Simulation summary

| Formula | Space group | System | Functional | Result |
|---|---|---|---|---|
| TiCoCuAl | P4mm | - | GGA-PBEsol | density of states within about 0.2 eV of the Fermi level 0.693 states/eV per atom; mean Fermi velocity 2.982 10⁵ m/s; shear modulus (Hill average) 70.58 GPa; Young's modulus (Hill average) 184.6 GPa; elastic constant C11 225.8 GPa; elastic constant C12 114.5 GPa |
| GST-124 | - | two-dimensional structure | GGA-PBE | lattice constant a 4.268 Å; mean distance to the nearest neighbour 2.989 Å; height between the outermost atoms 11.16 Å |